Simulation summary

r2SCAN predicts that an interstitial Ru atom in GaAs has a nearest-neighbor Ru-Ga distance (charge state +2) of 2.53 Å, a nearest-neighbor Ru-Ga distance (charge state +1) of 2.52 Å and a nearest-neighbor Ru-Ga distance (charge state 0) of 2.52 Å.